{"formula": "delafossite RhCuO2", "case": "electron carriers", "xc": "HSE06+SOC", "Seebeck coefficient α for a doping density of 1e+18/cm³ at 600 K [μV/K]": -678, "Seebeck coefficient α for a doping density of 1e+19/cm³ at 600 K [μV/K]": -480, "Seebeck coefficient α for a doping density of 1e+20/cm³ at 600 K [μV/K]": -285, "Seebeck coefficient α for a doping density of 1e+21/cm³ at 600 K [μV/K]": -115}
{"formula": "tetragonal Cu3AsO4", "sg": "I-42m", "case": "electron carriers", "xc": "r2SCAN+SOC", "remark": "The undoped crystal's own electrons and holes change the coefficient by 10 μV/K or more up to 10²⁰ per cm³ at 300 K, up to 10²¹ at 600 K and up to 10²¹ at 900 K, and the second set's often at heavier doping and lower temperature too. Those values hang on the overlap, and on giving electrons and holes the same relaxation time. r2SCAN can close a real gap. HSE06 gives these bands a gap of 0.39 eV", "Seebeck coefficient α for a doping density of 1e+18/cm³ at 600 K [μV/K]": -49, "Seebeck coefficient α for a doping density of 1e+19/cm³ at 600 K [μV/K]": -49, "Seebeck coefficient α for a doping density of 1e+20/cm³ at 600 K [μV/K]": -51, "Seebeck coefficient α for a doping density of 1e+21/cm³ at 600 K [μV/K]": -54}